{"compound": "ZnCu₂Ni", "space_group": "P4/mmm", "system": "under an applied pressure of 4 GPa", "method": "DFT-PBE", "DOS near EF (about ±0.2 eV) [states/eV per atom]": 0.281, "average vF [10⁵ m/s]": 6.366}
{"compound": "NbSSe", "space_group": "R3m", "method": "DFT (LDA)", "DOS near EF (about ±0.2 eV) [states/eV per atom]": 0.842, "average vF [10⁵ m/s]": 2.550}